Calculated properties

tetragonal LaAuGa6 in P4/mmm, +1% isotropic strain within the (100) plane; HSE06; average volume per atom 20.1 Å³/atom
rhombohedral K3RbBeSb2 in R3m; GGA-PBEsol; lowest optical phonon frequency at Γ (imaginary shown as negative) 28.59 cm-1